{"formula": "beta-Ga2O3", "sg": "C2/m", "case": "Zr on Ga's site next to interstitial O, charge +1, on the Ga site with 6 O at 1.94 to 2.07 Å and the O site with 3 Ga at 1.84 to 1.94 Å", "xc": "r2SCAN", "net atomic charge from Bader analysis for one O atom 4.8 Å from the center of the defect [e]": -1.30}
{"formula": "Si(111):H (1 H per top Si) + 3.5 HF/nm²", "case": "recoil ejection of F from the surface, kick along the outward normal to the F atom, which has 1 F-Si bond to the surface and lies 0.28 Å below the highest atom, 1.15 nm² cell at 0 K, one trajectory after a recoil of 4.66 eV, the departing fragment being the kicked atoms with any ligands that hung on them, less any that have broken away", "xc": "r2SCAN molecular dynamics", "remark": "may be off, as the trajectory didn't conserve energy well", "kinetic energy associated with the fragment's normal velocity at 8.06 fs [eV]": 3.73, "kinetic energy associated with the fragment's normal velocity at 17.01 fs [eV]": 1.99, "kinetic energy associated with the fragment's normal velocity at 36.51 fs [eV]": 0.11, "kinetic energy associated with the fragment's normal velocity at 56.01 fs [eV]": 0.80, "kinetic energy associated with the fragment's normal velocity at 146.01 fs [eV]": 0.06, "kinetic energy associated with the fragment's normal velocity at 285.51 fs [eV]": 0.50}
{"formula": "amorphous In-Ga-Zn oxide (In:Ga:Zn = 5:1:3)", "case": "O atom (neighbours Zn at 1.99 Å (which has 3 O), In at 2.13 Å (5 O), In at 2.25 Å (6 O), In at 2.41 Å (5 O); 2.51 Å from the defect) at an O vacancy (charge 0; the missing O was bonded to 2 In and 2 Zn; nearest metals Zn at 1.6 Å, Zn at 1.7 Å, In at 2.0 Å, In at 2.3 Å and Ga at 3.3 Å)", "xc": "r2SCAN with a full core hole", "remark": "such values missed their lab check; a learned potential made the glass; the structure isn't a minimum in HSE06", "O K-edge XANES onset shift (same atom, with defect minus without) [eV]": -0.58, "shift in the center of gravity of the O K-edge absorption relative to the same atom without the defect [eV]": -0.17}
{"formula": "clean (101) face of TiO2 in the anatase structure", "case": "Si atom (bonded to N and 3 C) of intact adsorbed SiMe3(NMe2), coverage 0.86 per nm²", "xc": "PBEsol ΔSCF on r2SCAN+rVV10 geometries", "remark": "not checked against measurements", "Si 2p3/2 core-level shift (CLS) referenced to Si with one N and 3 C neighbors in the free SiMe3(NMe2) molecule [eV]": 0.22}
{"formula": "Cu2O(111) slab with 7.3 HBr per nm² adsorbed on its originally bare surface", "case": "reaction HBr(g) → HBr(surface, split or whole), 1.24 nm² cell", "xc": "RPBE//r2SCAN+rVV10", "remark": "not checked against measurements; a rebuilt layer, which a real surface needn't reach", "coverage-averaged reaction energy, 0 → this coverage [eV]": -1.08, "mean energy of reaction for raising the coverage from 4.8 per nm² to this value [eV]": -0.51}
{"formula": "clean GaAs(001)-c(4×4)α surface", "case": "reaction GaCl(g) → GaCl* (adsorption of a growth species), 1.28 nm² cell", "xc": "RPBE//r2SCAN+rVV10", "remark": "not checked against measurements; a bond of the slab itself opens", "adsorption energy E(surface + adsorbate) − E(surface) − E(free adsorbate) [eV]": -0.59}
{"formula": "clean InAs(110) surface", "case": "C atom (in C2H6Al; bonded to 3 H and Al; C-Al 1.95 Å) of the adsorbed product of the step AlMe3 → AlMe2* + Me*, coverage 0.64 per nm²", "xc": "PBEsol ΔSCF on r2SCAN+rVV10 geometries", "remark": "not checked against measurements; the product may have lower forms", "C 1s CLS (reference: C bonded to 3 H and Al in TMAl gas) [eV]": -1.31}
{"formula": "formation of Ni(CH2CHCH)* and H* from Ni(CH2CHCH2)* on the Al/Ni-terminated NiAl(110) slab with Al(CH3) preadsorbed at a surface density of 6.4 nm⁻²", "case": "0.94 nm² cell", "xc": "rev-vdW-DF2", "remark": "this method missed its lab check on clean surfaces' barriers; the layer rearranges into a higher form than its reference, and a lower one may exist; an adsorbed state may be short-lived", "Ea of the reverse step, with the products adsorbed apart as the reference [eV]": 0.33}
{"formula": "fluorine-terminated m-ZrO2(-111) with a F surface density of 18.0 nm⁻²", "case": "reaction Zr(tfac)4* → Zr vacancy + Zr(tfac)4(g) (tfac = trifluoroacetylacetonate) at a top Zr atom (originally bonded to 6 F; already out on the surface, 6.4 Å from its lattice site), in a rebuilt form of the surface, 1.33 nm² cell", "xc": "rev-vdW-DF2//r2SCAN+rVV10", "remark": "not checked against measurements; a state may be metastable; crowded by its periodic images; includes a rearrangement of the surface; the surface has many rebuilt forms, and lower ones may exist; the surface is metastable, as it has a lower form", "energy to desorb the etch product [eV]": 2.52}
{"formula": "gas-phase abstraction Ru(C2H5)Cp(CO)2 + F → Ru(CH3CH)Cp(CO)2 + HF", "xc": "ωB97X-D3(BJ)", "length of the reacting C–H bond in the first reactant [angstrom]": 1.10, "Mayer bond order (MBO) of the reactive C–H bond in the first reactant": 0.95, "Hirshfeld partial charge on the Ru atom of the first reactant [e]": 0.33, "Hirshfeld charge of the reaction-site C atom in the first reactant [e]": -0.20}
{"formula": "HfN", "sg": "No. 225", "case": "in shear on (111) along [11-2], other stresses relaxed", "xc": "r2SCAN", "remark": "past the first instability in r2SCAN", "E_strain at shear strain γ = 28% [meV per atom]": 456.7, "E_strain at shear strain γ = 31.5% [meV per atom]": 552.8, "E_strain at shear strain γ = 35% [meV per atom]": 652.8, "E_strain at shear strain γ = 38.5% [meV per atom]": 756.2, "E_strain at shear strain γ = 42% [meV per atom]": 861.5, "E_strain at shear strain γ = 45.5% [meV per atom]": 972.3}
{"formula": "(2×1)-reconstructed Ge(100) surface with each dimer atom capped by one H", "case": "F atom (in ClFH; bonded to Cl) of reacted ClF3 (split into ClF (on H) and 2 × F (on Ge)), coverage 0.78 per nm²", "xc": "PBEsol ΔSCF on r2SCAN+rVV10 geometries", "remark": "not checked against measurements; other products may be lower; less sure, as electrons probably drifted into a level that the hole pulls down", "ΔBE F 1s vs. gaseous ClF3 reference averaged over 3 F atoms bonded to Cl [eV]": -6.26}
{"formula": "non-crystalline In-Zn oxide of metal composition In:Zn = 2:1", "case": "O atom (bonded to 3 In and 1 Zn; 3.92 Å from the defect) at interstitial H (charge +1; as a hydroxyl; nearest metals Zn at 2.4 Å, In at 2.6 Å, In at 2.7 Å, In at 2.7 Å and Zn at 3.0 Å)", "xc": "r2SCAN", "remark": "such values missed their lab check; a learned potential made the glass; includes a lasting rearrangement of the glass", "¹⁷O NMR quadrupolar coupling parameter C_Q [MHz]": 2.17, "quadrupolar asymmetry parameter ηQ": 0.49}
{"formula": "the reaction Rh(acac)(cod)* → Rh(acac)* + cod* on Rh(111) precovered with 5.7 NH per nm²", "case": "1.57 nm² cell, acac: acetylacetonate, cod: 1,5-cyclooctadiene", "xc": "harmonic transition-state theory on rev-vdW-DF2", "remark": "this method missed its lab check on clean surfaces' barriers; any barrier to entering the layer is left out; only an estimate, as no saddle converged; may be too fast, as any rise to the separated fragments isn't counted", "log10 of the unblocked reaction probability per gas-surface encounter at 300 °C (no blocking by the layer)": -10.4}
{"formula": "bond-breaking step HCHO* → CH2* + O* on chlorine-precovered iridium (111), 7.8 Cl nm⁻²", "case": "1.03 nm² cell", "xc": "harmonic transition-state theory on optB88-vdW//rev-vdW-DF2", "remark": "the same calculation in rev-vdW-DF2 missed its lab check on clean surfaces' barriers; the layer rearranges into a higher form than its reference, and a lower one may exist; the barrier may be too high, as the path starts above the reactants' lowest state; the search may have missed a lower arrangement of the layer; a lower path, on which other bonds change too, may exist", "log10 kb (s⁻¹ per site, unit coverages) at 300 °C": 1.2}
{"formula": "Co diffusion along the symmetric tilt grain boundary of hcp Ru with boundary plane (20-21) and tilt axis [1-210]", "xc": "RPBE", "remark": "the same calculation in r2SCAN missed its lab check", "Em of the substitutional Co–Ru vacancy pair along [1-210] [eV]": 1.29, "Em of the substitutional Co–Ru vacancy pair along [10-1-4] [eV]": 2.29}
{"formula": "non-crystalline In-Ga oxide of metal composition In:Ga = 1:5", "case": "Ga atom (bonded to 4 O; to 5 O without the defect; 2.09 Å from the defect) at an O vacancy (charge 0; the missing O was bonded to 3 Ga; nearest metals Ga at 1.4 Å, Ga at 1.7 Å, Ga at 2.1 Å, Ga at 3.1 Å and Ga at 3.6 Å)", "xc": "r2SCAN", "remark": "such values missed their lab check; a learned potential made the glass", "quadrupole interaction constant C_Q of the ⁷¹Ga nucleus [MHz]": 39.3, "quadrupolar asymmetry parameter ηQ": 0.18}
{"formula": "α-cristobalite SiO2(101) surface with 4.9 single silanol groups per nm²", "case": "band of the bend of OH bonded to Si (mixed with the motion of the slab's own bonds; the lower in wavenumber of 2 such; 2 modes per cell) at the reacting site after the step O-SiMe3* + ZrCl4 → O-ZrCl3* + SiMe3Cl (earlier: SiMe3(NMe2) binds at O-H and loses NMe2 as HNMe2), 1.6 nm² cell", "xc": "rev-vdW-DF2", "remark": "such values missed their lab check in r2SCAN+rVV10; the product may have lower forms; less sure, as it couples to atoms that were held", "intensity-weighted centroid of the harmonic frequencies [cm⁻¹]": 846}
{"formula": "CdTe", "sg": "No. 216", "case": "in uniaxial strain normal to (110), lateral lattice held", "xc": "r2SCAN", "remark": "past the first instability in r2SCAN", "lowest phonon frequency at 18% tensile strain (small-supercell wavevectors, translational modes excluded, negative if imaginary) [THz]": -0.79}
{"formula": "VSi2", "sg": "P6222", "case": "free-standing 1.48 nm thick (0001) film, 7 atomic layers, 300 K, current along [11-20], by projection on atomic spheres", "xc": "r2SCAN", "remark": "magnetic here, unlike the bulk, perhaps spuriously", "ballistic conductance projected onto layer 7 from the top (V + Si), normalized to the total [%]": 10.6}
{"formula": "clean W(110) surface", "case": "surface W atom (bonded to 10 W, and to C of the adsorbate; level with the adsorbate-free surface's top heavy atom; one of 2 alike) beside the adsorbed product of the step Me* → CH2* + H* (earlier: Me is adsorbed alone), coverage 0.88 per nm²", "xc": "r2SCAN+rVV10", "remark": "the product may have lower forms", "d_min(W–W) [angstrom]": 2.70, "longest W–W bond length [angstrom]": 3.24, "bond length between surface W and adsorbate C [angstrom]": 2.17}
{"formula": "OsAl", "sg": "No. 221", "case": "vacancy-assisted Pd migration, on Al's site, paired with a vacancy of Al", "xc": "r2SCAN", "net Bader charge of the Pd atom in the transition state [e]": -1.09, "transition-state palladium magnetic moment [μB]": 0, "saddle-point relaxation volume [Å³]": 6.4, "minimum Pd-Al distance at the transition state [angstrom]": 2.58, "minimum Pd-Os distance at the transition state [angstrom]": 2.67}
{"formula": "regular aluminum–oxygen bond near the interface of Al2O3 on In-terminated InAs(001)", "case": "2.4 Å into the amorphous Al2O3 from interface 1, the upper cation-terminated (001) face of InAs against Al2O3, total charge 0, reaction: among the atoms of Al-O + H2, a step that breaks O-Al, O-Al, Al-O, Al-O, Al-O, Al-O and H-H and forms In-H, Al-O, Al-O, O-Al and O-H", "xc": "HSE06", "remark": "one path at one site in one model; a more direct path may be much lower; an end point may not be fully relaxed; HSE06 and r2SCAN have different tops; not checked against measurements", "energy at the top of the minimum-energy path relative to the unreacted neutral site and isolated H2 [eV]": 0.96}
{"formula": "Cu/Re(0001) (single adatom, B step, triangular microfacet)", "xc": "RPBE", "step-foot site energy referenced to the terrace [eV]": -0.310}